DFT results

With r2SCAN meta-GGA, we obtain for Cd2Sn7Te10(0001) (R-3m) a surface energy of 0.1 J/m2.
With r2SCAN meta-GGA, we obtain for BaSc2Se4(001) (Pnma) a surface energy of 0.7 J/m2.